DFT results

According to PET-OMat-S (machine-learned potential), LiGa2Ge (space group P4/mmm) has a modulus of rigidity (Hill average) of 22.06 GPa, a Young's modulus E in the Hill approximation of 59.48 GPa, a second-order elastic constant C11 of 89.00 GPa, a second-order elastic constant C12 of 46.87 GPa, a second-order elastic constant C13 of 57.24 GPa and a second-order elastic constant C33 of 87.05 GPa.

According to MACE-MPA-0 (machine-learned potential), MgZn5S2Se4 (space group Cm) has a modulus of rigidity (Hill average) of 24.94 GPa, a Young's modulus E in the Hill approximation of 65.53 GPa, a ν_H of 0.314, an aggregate compressional wave velocity V_P of 4.579 km/s, a transverse sound velocity v_t of the polycrystalline aggregate of 2.386 km/s and a θ_D from elastic constants of 279.1 K.

At the PET-OMAD-S (machine-learned potential) level, zinc-blende MgSe (space group F-43m) (at 1.5 GPa) shows a modulus of rigidity (Hill average) of 10.96 GPa, a Young's modulus E in the Hill approximation of 30.77 GPa, a second-order elastic constant C11 of 61.03 GPa, a second-order elastic constant C12 of 49.59 GPa, a second-order elastic constant C44 of 16.90 GPa and a ν_H of 0.404.

According to MACE-MPA-0 (machine-learned potential), Ca2PbWO6 (space group C2/m) has a modulus of rigidity (Hill average) of 36.61 GPa, a Young's modulus E in the Hill approximation of 98.18 GPa, an ω_max(Γ) of the simulation cell of 753.0 cm-1, a ν_H of 0.341, an aggregate compressional wave velocity V_P of 4.914 km/s and a transverse sound velocity v_t of the polycrystalline aggregate of 2.413 km/s.

According to GGA-PBEsol, ordered In0.5Ga0.5Sb (space group I-42d) has a modulus of rigidity (Hill average) of 25.09 GPa, a Young's modulus E in the Hill approximation of 63.87 GPa, a second-order elastic constant C11 of 70.32 GPa, a second-order elastic constant C12 of 35.40 GPa, a second-order elastic constant C13 of 35.40 GPa and a second-order elastic constant C33 of 68.95 GPa.

According to PET-OMAD-S (machine-learned potential), HgPbSn2Te4 (space group P2/m) has a modulus of rigidity (Hill average) of 15.46 GPa, a Young's modulus E in the Hill approximation of 41.50 GPa, a ν_H of 0.342, an aggregate compressional wave velocity V_P of 2.865 km/s, a transverse sound velocity v_t of the polycrystalline aggregate of 1.404 km/s and a θ_D from elastic constants of 150.1 K.

According to SevenNet-l3i5 (machine-learned potential), LiSi2P3 (space group Imm2) has a modulus of rigidity (Hill average) of 31.24 GPa, a Young's modulus E in the Hill approximation of 81.93 GPa, a ν_H of 0.311, an aggregate compressional wave velocity V_P of 7.103 km/s, a transverse sound velocity v_t of the polycrystalline aggregate of 3.716 km/s and a θ_D from elastic constants of 463.1 K.

According to PET-OMat-S (machine-learned potential), Lu2HfIr3Co3In3 (space group Imm2) (remark: not the ground state) has a modulus of rigidity (Hill average) of 58.19 GPa, a Young's modulus E in the Hill approximation of 153.9 GPa, an ω_max(Γ) of the simulation cell of 185.5 cm-1, a mixing energy relative to LuIrCoIn and HfIrCoIn in the F-43m structure of -11.18 meV atom⁻¹, a ν_H of 0.322 and an aggregate compressional wave velocity V_P of 4.080 km/s.

According to PET-OMat-S (machine-learned potential), ScAl2N3 (space group Imm2) has a modulus of rigidity (Hill average) of 76.97 GPa, a Young's modulus E in the Hill approximation of 200.3 GPa, a ν_H of 0.301, an aggregate compressional wave velocity V_P of 9.076 km/s, a transverse sound velocity v_t of the polycrystalline aggregate of 4.843 km/s and a θ_D from elastic constants of 705.8 K.

At the PET-MAD-S 1.6 (machine-learned potential) level, KNaCd2Bi2 (space group P4mm) shows a modulus of rigidity (Hill average) of 10.63 GPa, a Young's modulus E in the Hill approximation of 27.42 GPa, a second-order elastic constant C11 of 49.52 GPa, a second-order elastic constant C12 of 6.74 GPa, a second-order elastic constant C13 of 14.50 GPa and a second-order elastic constant C33 of 28.64 GPa.

At the SevenNet-l3i5+D3(BJ) (machine-learned potential) level, LaFBrI (space group R3m) shows a modulus of rigidity (Hill average) of 10.27 GPa, a Young's modulus E in the Hill approximation of 26.90 GPa, a second-order elastic constant C11 of 75.08 GPa, a second-order elastic constant C12 of 33.13 GPa, a second-order elastic constant C13 of 5.96 GPa and a second-order elastic constant C33 of 22.05 GPa.

At the PET-OMAD-S+D3(BJ) (machine-learned potential) level, Sb3GaS4Te2 (space group Cm) (remark: doubtful: this method may have relaxed the cell to another structure than the given one) shows a modulus of rigidity (Hill average) of 21.37 GPa, a Young's modulus E in the Hill approximation of 56.40 GPa and an ω_max(Γ) of the simulation cell of 270.4 cm-1.

At the SevenNet-0 (machine-learned potential) level, MgBi2O6 (space group P-31m) shows a modulus of rigidity (Hill average) of 40.50 GPa, a Young's modulus E in the Hill approximation of 105.2 GPa, a second-order elastic constant C11 of 179.4 GPa, a second-order elastic constant C12 of 90.99 GPa, a second-order elastic constant C13 of 49.12 GPa and a second-order elastic constant C33 of 101.1 GPa.

At the GFN1-xTB (tight binding) level, InGa3Al2P6 (space group Pmm2) shows a modulus of rigidity (Hill average) of 36.08 GPa, a Young's modulus E in the Hill approximation of 92.62 GPa, a ν_H of 0.283, a Vickers hardness predicted by an empirical model of 5.449 GPa, an aggregate compressional wave velocity V_P of 5.874 km/s and a transverse sound velocity v_t of the polycrystalline aggregate of 3.229 km/s.

According to PET-OMat-S (machine-learned potential), KLiWO4 (space group I-4) has a modulus of rigidity (Hill average) of 13.33 GPa, a Young's modulus E in the Hill approximation of 32.60 GPa, a second-order elastic constant C11 of 47.50 GPa, a second-order elastic constant C12 of 12.98 GPa, a second-order elastic constant C13 of 12.99 GPa and a second-order elastic constant C33 of 19.64 GPa.

At the PET-OMat-S (machine-learned potential) level, MnCoNiMg (space group F-43m) shows a modulus of rigidity (Hill average) of 68.80 GPa, a Young's modulus E in the Hill approximation of 173.8 GPa, a second-order elastic constant C11 of 178.1 GPa, a second-order elastic constant C12 of 94.74 GPa, a second-order elastic constant C44 of 96.27 GPa and a ν_H of 0.264.